Formula, Space group, Theory, Result
YScZn, "P6₃/mmc, No. 194", r²SCAN, main component V_zz of the EFG tensor at Y -2.34 ×10²¹ V/m²; quadrupole asymmetry parameter for yttrium 0.00; main component V_zz of the EFG tensor at Sc -3.34 ×10²¹ V/m²; quadrupole asymmetry parameter for scandium 0.00; Sc quadrupolar coupling magnitude 17.8 MHz; highest nuclear quadrupole resonance frequency of scandium 3.80 MHz
Ti₂RuIr, "P4/mmm, No. 123", r²SCAN, main component V_zz of the EFG tensor at Ti 0.17 ×10²¹ V/m²; quadrupole asymmetry parameter for titanium 0.00; Ti quadrupolar coupling magnitude 1.03 MHz; highest nuclear quadrupole resonance frequency of titanium 0.221 MHz; main component V_zz of the EFG tensor at Ru 0.52 ×10²¹ V/m²; quadrupole asymmetry parameter for ruthenium 0.00
Fe₂CrO₅, "Cmcm, No. 63", r²SCAN+U, main component V_zz of the EFG tensor at Fe -5.54 ×10²¹ V/m²; quadrupole asymmetry parameter for iron 0.66; main component V_zz of the EFG tensor at Cr -9.73 ×10²¹ V/m²; quadrupole asymmetry parameter for chromium 0.75; Cr quadrupolar coupling magnitude 35.3 MHz; highest nuclear quadrupole resonance frequency of chromium 19.2 MHz
CeNi₅Si₂, "Immm, No. 71", r²SCAN, main component V_zz of the EFG tensor at Si 1.87 ×10²¹ V/m²; quadrupole asymmetry parameter for silicon 0.42
TiMnRuGe, "I-4m2, No. 119", r²SCAN, main component V_zz of the EFG tensor at Ti -0.84 ×10²¹ V/m²; quadrupole asymmetry parameter for titanium 0.00; Ti quadrupolar coupling magnitude 5.02 MHz; highest nuclear quadrupole resonance frequency of titanium 1.08 MHz; main component V_zz of the EFG tensor at Mn 3.05 ×10²¹ V/m²; quadrupole asymmetry parameter for manganese 0.00
Ag10In6Ga, P-31m, r²SCAN, main component V_zz of the EFG tensor at In 6.33 ×10²¹ V/m²; quadrupole asymmetry parameter for indium 0.18; In quadrupolar coupling magnitude 118 MHz; highest nuclear quadrupole resonance frequency of indium 19.7 MHz; main component V_zz of the EFG tensor at Ga 2.05 ×10²¹ V/m²; quadrupole asymmetry parameter for gallium 0.00
Ta₃BC₂, "I4/mmm, No. 139", r²SCAN, main component V_zz of the EFG tensor at B -0.09 ×10²¹ V/m²; quadrupole asymmetry parameter for boron 0.00; B quadrupolar coupling magnitude 0.092 MHz; highest nuclear quadrupole resonance frequency of boron 0.046 MHz; main component V_zz of the EFG tensor at C 0.19 ×10²¹ V/m²; quadrupole asymmetry parameter for carbon 0.00
ScHf₃Zr₂, "P-62m, No. 189", r²SCAN, main component V_zz of the EFG tensor at Sc 1.78 ×10²¹ V/m²; quadrupole asymmetry parameter for scandium 0.00; Sc quadrupolar coupling magnitude 9.49 MHz; highest nuclear quadrupole resonance frequency of scandium 2.03 MHz; main component V_zz of the EFG tensor at Hf 15.2 ×10²¹ V/m²; quadrupole asymmetry parameter for hafnium 0.05
Sr2CaPd6PtB2, R-3m, r²SCAN, main component V_zz of the EFG tensor at B -0.50 ×10²¹ V/m²; quadrupole asymmetry parameter for boron 0.00; B quadrupolar coupling magnitude 0.488 MHz; highest nuclear quadrupole resonance frequency of boron 0.244 MHz
C10H8Cl4CuN2, P-1, r²SCAN+rVV10, main component V_zz of the EFG tensor at Cu -8.88 ×10²¹ V/m²; quadrupole asymmetry parameter for copper 0.08; Cu quadrupolar coupling magnitude 47.3 MHz; highest nuclear quadrupole resonance frequency of copper 23.7 MHz
BaSr2OsO6(O2), P2/m, r²SCAN, main component V_zz of the EFG tensor at Ba 6.77 ×10²¹ V/m²; quadrupole asymmetry parameter for barium 1; Ba quadrupolar coupling magnitude 38.6 MHz; highest nuclear quadrupole resonance frequency of barium 22.3 MHz; main component V_zz of the EFG tensor at Sr 2.55 ×10²¹ V/m²; quadrupole asymmetry parameter for strontium 0.54
Ba₆N₃I₂Cl, "P-3m1, No. 164", r²SCAN+rVV10, main component V_zz of the EFG tensor at I 14.2 ×10²¹ V/m²; quadrupole asymmetry parameter for iodine 0.00; I quadrupolar coupling magnitude 237 MHz; highest nuclear quadrupole resonance frequency of iodine 71.0 MHz; main component V_zz of the EFG tensor at Cl 0.80 ×10²¹ V/m²; quadrupole asymmetry parameter for chlorine 0.00
SrAu₃Al₄, "P4/mmm, No. 123", r²SCAN, main component V_zz of the EFG tensor at Sr 4.86 ×10²¹ V/m²; quadrupole asymmetry parameter for strontium 0.00; Sr quadrupolar coupling magnitude 35.8 MHz; highest nuclear quadrupole resonance frequency of strontium 5.97 MHz; main component V_zz of the EFG tensor at Al 0.88 ×10²¹ V/m²; quadrupole asymmetry parameter for aluminum 0.22
Cs2MgTiTe4, Fddd, r²SCAN+rVV10, main component V_zz of the EFG tensor at Te 6.22 ×10²¹ V/m²; quadrupole asymmetry parameter for tellurium 0.51
La₂MoN₃, "Immm, No. 71", r²SCAN, main component V_zz of the EFG tensor at La 5.90 ×10²¹ V/m²; quadrupole asymmetry parameter for lanthanum 0.53; La quadrupolar coupling magnitude 29.4 MHz; highest nuclear quadrupole resonance frequency of lanthanum 6.11 MHz; main component V_zz of the EFG tensor at Mo 22.7 ×10²¹ V/m²; quadrupole asymmetry parameter for molybdenum 0.23
KV10S16, P2/c, r²SCAN, main component V_zz of the EFG tensor at K -0.49 ×10²¹ V/m²; quadrupole asymmetry parameter for potassium 0.29; K quadrupolar coupling magnitude 0.707 MHz; highest nuclear quadrupole resonance frequency of potassium 0.359 MHz
YZrTe₃, "C2/m, No. 12", r²SCAN+rVV10, main component V_zz of the EFG tensor at Y 1.73 ×10²¹ V/m²; quadrupole asymmetry parameter for yttrium 0.83; main component V_zz of the EFG tensor at Zr 1.74 ×10²¹ V/m²; quadrupole asymmetry parameter for zirconium 0.69; Zr quadrupolar coupling magnitude 7.40 MHz; highest nuclear quadrupole resonance frequency of zirconium 2.06 MHz
Cr₆AlGe, "Pm-3, No. 200", r²SCAN, main component V_zz of the EFG tensor at Cr -2.61 ×10²¹ V/m²; quadrupole asymmetry parameter for chromium 0.47; Cr quadrupolar coupling magnitude 9.46 MHz; highest nuclear quadrupole resonance frequency of chromium 4.90 MHz; main component V_zz of the EFG tensor at Al -0.04 ×10²¹ V/m²; main component V_zz of the EFG tensor at Ge 0.72 ×10²¹ V/m²
Cs2SbBr6Cl, Fm-3m, r²SCAN+rVV10, main component V_zz of the EFG tensor at Cl 0.00 ×10²¹ V/m²
KLi₂CeI₆, "R3, No. 146", r²SCAN+U, main component V_zz of the EFG tensor at K 0.50 ×10²¹ V/m²; quadrupole asymmetry parameter for potassium 0.00; K quadrupolar coupling magnitude 0.732 MHz; highest nuclear quadrupole resonance frequency of potassium 0.366 MHz
Sc₂Co₃, "Immm, No. 71", r²SCAN, main component V_zz of the EFG tensor at Sc -3.04 ×10²¹ V/m²; quadrupole asymmetry parameter for scandium 0.65; Sc quadrupolar coupling magnitude 16.2 MHz; highest nuclear quadrupole resonance frequency of scandium 3.31 MHz
Mg₃Au₄In₄, "Immm, No. 71", r²SCAN, main component V_zz of the EFG tensor at In 8.31 ×10²¹ V/m²; quadrupole asymmetry parameter for indium 0.90; In quadrupolar coupling magnitude 155 MHz; highest nuclear quadrupole resonance frequency of indium 24.1 MHz
C₁₀H₈Cl₂CuN₂, "P-1, No. 2", r²SCAN+rVV10, main component V_zz of the EFG tensor at Cu -9.80 ×10²¹ V/m²; quadrupole asymmetry parameter for copper 0.05; Cu quadrupolar coupling magnitude 52.1 MHz; highest nuclear quadrupole resonance frequency of copper 26.1 MHz
FeNi5, Cmmm, r²SCAN, main component V_zz of the EFG tensor at Fe -0.66 ×10²¹ V/m²; quadrupole asymmetry parameter for iron 0.18
Ag₁₂TeO₇, "R-3, No. 148", r²SCAN, main component V_zz of the EFG tensor at Te 0.58 ×10²¹ V/m²; quadrupole asymmetry parameter for tellurium 0.00
Li₂Pb₃Cl₈, "C2/m, No. 12", r²SCAN+rVV10, main component V_zz of the EFG tensor at Li 0.067 ×10²¹ V/m²; quadrupole asymmetry parameter for lithium 0.64; Li quadrupolar coupling magnitude 0.064 MHz; highest nuclear quadrupole resonance frequency of lithium 0.034 MHz
Ti₄NbC₃N₂, "R-3m, No. 166", r²SCAN, main component V_zz of the EFG tensor at Nb -1.02 ×10²¹ V/m²; quadrupole asymmetry parameter for niobium 0.00; Nb quadrupolar coupling magnitude 7.85 MHz; highest nuclear quadrupole resonance frequency of niobium 1.31 MHz; main component V_zz of the EFG tensor at N -0.29 ×10²¹ V/m²; quadrupole asymmetry parameter for nitrogen 0.00
Sr3Bi2O, Pbam, r²SCAN+rVV10, main component V_zz of the EFG tensor at O 0.72 ×10²¹ V/m²; quadrupole asymmetry parameter for oxygen 0.22; O quadrupolar coupling magnitude 0.445 MHz; highest nuclear quadrupole resonance frequency of oxygen 0.132 MHz
Cs₂Pb₂PaS₆, "C2/m, No. 12", r²SCAN+rVV10, main component V_zz of the EFG tensor at Cs -12.0 ×10²¹ V/m²; quadrupole asymmetry parameter for cesium 0.29; Cs quadrupolar coupling magnitude 0.992 MHz; highest nuclear quadrupole resonance frequency of cesium 0.211 MHz; main component V_zz of the EFG tensor at Pb 2.81 ×10²¹ V/m²; quadrupole asymmetry parameter for lead 0.07
YCrMoO6, P-31c, r²SCAN+U, main component V_zz of the EFG tensor at Mo 3.20 ×10²¹ V/m²; quadrupole asymmetry parameter for molybdenum 0.00; Mo quadrupolar coupling magnitude 1.70 MHz; highest nuclear quadrupole resonance frequency of molybdenum 0.511 MHz; main component V_zz of the EFG tensor at O -1.99 ×10²¹ V/m²; quadrupole asymmetry parameter for oxygen 0.86
RhPd₂Al₃, "P-3m1, No. 164", r²SCAN, main component V_zz of the EFG tensor at Rh -0.64 ×10²¹ V/m²; quadrupole asymmetry parameter for rhodium 0.00; main component V_zz of the EFG tensor at Pd 0.38 ×10²¹ V/m²; quadrupole asymmetry parameter for palladium 0.00; Pd quadrupolar coupling magnitude 6.01 MHz; highest nuclear quadrupole resonance frequency of palladium 1.80 MHz
Y₃ScSi₂C, "Immm, No. 71", r²SCAN, main component V_zz of the EFG tensor at C 1.15 ×10²¹ V/m²; quadrupole asymmetry parameter for carbon 0.11